Calculations on LuYO₃ (space group C2/m) with PBEsol yield an orientationally averaged effective hole mass (harmonic average) of 0.888 m0.
Calculations on MgAlInS₄ (space group Imma) with r2SCAN yield an orientationally averaged effective hole mass (harmonic average) of 0.848 m0.
Calculations on In₂TeSe (space group R3m) with r²SCAN+D3(BJ) yield an orientationally averaged effective hole mass (harmonic average) of 0.140 m0.
Calculations on InB₂AlP₄ (space group Amm2) with r2SCAN yield an orientationally averaged effective hole mass (harmonic average) of 0.293 m0.
With PBE, we obtain for MgCdAl₄S₈ (space group F-43m) an orientationally averaged effective hole mass (harmonic average) of 0.858 m0.
With LDA, we obtain for InAlS₃ (space group R32) an orientationally averaged effective hole mass (harmonic average) of 0.632 m0, a modulus of rigidity (Hill average) of 38.42 GPa, a VRH Young's modulus of 101.6 GPa, an elastic stiffness constant C11 of 157.9 GPa, an elastic stiffness constant C12 of 80.10 GPa and an elastic stiffness constant C13 of 58.98 GPa.
With GLLB-SC, we obtain for a sheet of SnMgO₂ (space group Aem2) (1 monolayer) an orientationally averaged effective hole mass (harmonic average) of 1.291 m0.
Calculations on Ga6Te4SeS (space group Cm) with LDA yield an orientationally averaged effective hole mass (harmonic average) of 0.393 m0.
With PBE+D3(BJ), we obtain for InGaSeTe (space group Cm) an orientationally averaged effective hole mass (harmonic average) of 0.151 m0, a modulus of rigidity (Hill average) of 12.38 GPa, a VRH Young's modulus of 31.77 GPa and a ν (Hill average) of 0.283.
Calculations on BaPbSr₂Sn₄O₁₂ (space group I4/mmm) with r2SCAN (remark: doubtful) yield an orientationally averaged effective hole mass (harmonic average) of 1.175 m0.
With PBE+D3(BJ), we obtain for a sheet of SnSSe (space group Cm) (1 monolayer) (remark: doubtful) an orientationally averaged effective hole mass (harmonic average) of 0.428 m0.
Calculations on In5Al2GaTe8 (space group C2) with PBEsol (remark: doubtful: the gap is so narrow that the bands may be inverted) yield an orientationally averaged effective hole mass (harmonic average) of 0.206 m0.